DFT results

A-lanthanum(III) oxide, Zn substituting for La (ZnLa), charge +1, spin 1, about Cs symmetry, nucleus: La with 7 O at 2.34 to 2.80 Å, 2.76 Å from the atom with the most spin, mean of 2 alike | r²SCAN on HSE06 geometries (remark: a lower, rearranged state exists; the isotropic part lacks core polarization) | ¹³⁹La Fermi contact hyperfine coupling -8.96 MHz | ¹³⁹La dipolar hyperfine term A$_{dip}$ (A∥ = A$_{iso}$ + 2A_dip) 0.67 MHz